With r2SCAN, we obtain for a Ga atom (bonded to 4 O; 2.02 Å from the defect) at an O vacancy (charge +2; the missing O was bonded to 2 Ga and 1 Zn; nearest metals Ga at 1.8 Å, Ga at 2.0 Å, Zn at 2.3 Å, Zn at 3.0 Å and Zn at 3.7 Å) in low-density non-crystalline InGaZnO4 (mass density 5.24 g/cm³) (remark: not checked against measurements; a learned potential made the glass; includes a lasting rearrangement of the glass; without the cell's charged background, about 0.2 eV higher per unit of positive charge; with the core hole its sign may differ) an initial-state Ga 1s core-level binding energy shift relative to the Ga average in the defect-free film of -0.03 eV and a Ga 1s binding energy shift without final-state effects, relative to the same atom in the absence of the defect of -0.09 eV.